La₂InSi in Fm3̄m, cell parameters taken from La₂InGa; HSE06; computed bandgap energy 0.00 eV
Ca4AsP11 in P1, -1% biaxial strain in the (100) plane; HSE06; computed bandgap energy 1.77 eV
Sn₃Si₂C₃ in Fmm2, cell parameters taken from Ge₃Si₂C₃; LDA; computed bandgap energy 0.00 eV
CsKPdH₂ in I4mm; HSE06; computed bandgap energy 1.77 eV